Computed values

r2SCAN predicts that a neutral nitrogen monovacancy (V_N) (site 1 of 3) in ZrNb₂N₃ (space group P-6m2) (48-site supercell) has a density of states within about 0.4 eV of the Fermi level of 0.322 states/eV per atom.
PBEsol predicts that scandium-site zirconium (Zr_Sc) in Sc₂C (space group P-3m1) (substituted fraction x = 1/18) has a density of states within about 0.4 eV of the Fermi level of 0.835 states/eV per atom.
PBEsol predicts that Hf substituting for W (site 1 of 2) in Ta2W2Mo3P7 (space group P3m1) (1 in 8) has a density of states within about 0.4 eV of the Fermi level of 0.353 states/eV per atom.
r2SCAN gives HfRh₆Si₄ (space group P-6m2) a density of states within about 0.4 eV of the Fermi level of 0.384 states/eV per atom.
r2SCAN predicts that the neutral iridium self-interstitial (Irᵢ) in Sr₃IrN₃ (space group P6₃/m) (28-site supercell) has a density of states within about 0.4 eV of the Fermi level of 0.551 states/eV per atom.
r2SCAN gives neutral antisite aluminum on the niobium sublattice (Al_Nb) in NbMoAlC (space group P6₃mc) (32-site supercell) a density of states within about 0.4 eV of the Fermi level of 0.410 states/eV per atom.
HSE06 gives zirconium-site tantalum (Ta_Zr) in Mg₂ScZrAu₂Ag₂ (space group P-4m2) (substituted fraction x = 1/4) a density of states within about 0.4 eV of the Fermi level of 0.403 states/eV per atom.
BEEF-vdW predicts that Sc substituting for Fe in FeSi2 (space group P4/mmm) (1 in 8) has a density of states within about 0.4 eV of the Fermi level of 0.478 states/eV per atom, a spin polarisation near the Fermi level of 18.95 %, a net spin moment of the cell of 2.977 μB and a largest spin moment on one atom of 0.530 μB.
vdW-DF3-opt1 predicts that YZr₂Pt₉ (space group P4/mmm) has a density of states within about 0.4 eV of the Fermi level of 0.361 states/eV per atom.
r2SCAN predicts that N substituting for O in Sr2CoO2Br2 (space group I4/mmm) (1 in 10) has a density of states within about 0.4 eV of the Fermi level of 0.062 states/eV per atom, a spin polarisation near the Fermi level of -19.19 %, a net spin moment of the cell of 14 μB and a largest spin moment on one atom of 2.486 μB.
HSE06 gives Au₃InGaSn (space group P2₁/m) a density of states within about 0.4 eV of the Fermi level of 0.292 states/eV per atom.
TM predicts that Bi substituting for V in a sheet of TiV2Se6 (1 in 6) has a density of states within about 0.4 eV of the Fermi level of 0.463 states/eV per atom, a spin polarisation near the Fermi level of 18.57 %, a net spin moment of the cell of 5.308 μB and a largest spin moment on one atom of 1.305 μB.